DFT results

1. gas-phase oxidative addition Rh(EtCp) + SiH2Cl2 → RhH(SiHCl2)(EtCp): ωB97M-V//ωB97X-D3(BJ) (remark: this method missed its lab check on transition metals' reaction enthalpies; a species has a lower, rearranged form; an atom bridges the metal and another atom in the product) enthalpy of reaction at 298 K -211.5 kJ mol⁻¹, Gibbs free energy of reaction at 100 °C and 1 bar -138.2 kJ mol⁻¹, Gibbs free energy of reaction at 200 °C and 1 bar -117.9 kJ mol⁻¹, Gibbs free energy of reaction at 300 °C and 1 bar -97.7 kJ mol⁻¹, Gibbs free energy of reaction at 400 °C and 1 bar -77.6 kJ mol⁻¹
2. the gas-phase ligand exchange TiH2Br2 + SiH4 → TiH3Br + SiH3Br: PBE0-D3(BJ)//ωB97X-D3(BJ) (remark: not checked against measurements) enthalpy of reaction at 298 K 125.1 kJ mol⁻¹
3. the gas-phase protolysis TiCpCl3 + N2H4 → Ti(NH2NH)Cl3 + CpH: PW6B95-D3(BJ)//ωB97X-D3(BJ) (remark: the same calculation in ωB97M-V missed its lab check on transition metals' reaction enthalpies) enthalpy of reaction at 298 K 39.3 kJ mol⁻¹
4. exchange reaction RhF6(g) + GeH4(g) → RhHF5(g) + GeH3F(g): PBE0-D3(BJ)//ωB97X-D3(BJ) (remark: not checked against measurements; a species has a lower, rearranged form) enthalpy of reaction at 298 K -106.0 kJ mol⁻¹
5. gas-phase abstraction Ti(CH3CH(CH3)O)4 + CH3 → Ti(CH3CH(CH3)O)3(CH3C(CH3)O) + CH4: PBE0-D3(BJ)//ωB97X-D3(BJ) (remark: the same calculation in ωB97M-V missed its lab check on transition metals' reaction enthalpies) enthalpy of reaction at 298 K -68.1 kJ mol⁻¹
6. the gas-phase protolysis BCl2OCH3 + CH3OH → BCl(OCH3)2 + HCl: ωB97M-V//ωB97X-D3(BJ) enthalpy of reaction at 298 K -55.9 kJ mol⁻¹, Gibbs free energy of reaction at 100 °C and 1 bar -47.2 kJ mol⁻¹, Gibbs free energy of reaction at 200 °C and 1 bar -44.8 kJ mol⁻¹, Gibbs free energy of reaction at 300 °C and 1 bar -42.5 kJ mol⁻¹, Gibbs free energy of reaction at 400 °C and 1 bar -40.2 kJ mol⁻¹
7. gas-phase reaction HfI4 + HCOOH → Hf(HCOO)I3 + HI: PBE0-D3(BJ)//ωB97X-D3(BJ) (remark: the same calculation in ωB97M-V missed its lab check on transition metals' reaction enthalpies) enthalpy of reaction at 298 K -2.0 kJ mol⁻¹
8. insertion TaCl5(g) + GeH2(g) → Ta(GeH2Cl)Cl4(g): PW6B95-D3(BJ)//ωB97X-D3(BJ) (remark: the same calculation in ωB97M-V missed its lab check on transition metals' reaction enthalpies; the bond is only partly broken in the product) enthalpy of reaction at 298 K -148.0 kJ mol⁻¹
9. gas-phase protolysis MoO2(acac)2 + H2O2 → MoO2(acac)(OOH) + Hacac, Hacac: acetylacetone (enol), acac: acetylacetonate: PW6B95-D3(BJ)//ωB97X-D3(BJ) (remark: the same calculation in ωB97M-V missed its lab check on transition metals' reaction enthalpies) enthalpy of reaction at 298 K 26.7 kJ mol⁻¹
10. gas-phase reaction AlH2Cl + H2 → AlH3 + HCl: r2SCAN-D4//ωB97X-D3(BJ) enthalpy of reaction at 298 K 159.1 kJ mol⁻¹
11. gas-phase reaction SiH2I2 + (CH3)2NNH2 → SiHI2NHN(CH3)2 + H2: PW6B95-D3(BJ)//ωB97X-D3(BJ) enthalpy of reaction at 298 K -61.5 kJ mol⁻¹
12. ligand exchange between Ta(CH3O)5 and SiH3N(CH3)2 to give Ta(N(CH3)2)(CH3O)4 and SiH3OCH3 in the gas phase: r2SCAN-D4//ωB97X-D3(BJ) (remark: not checked against measurements) enthalpy of reaction at 298 K 8.4 kJ mol⁻¹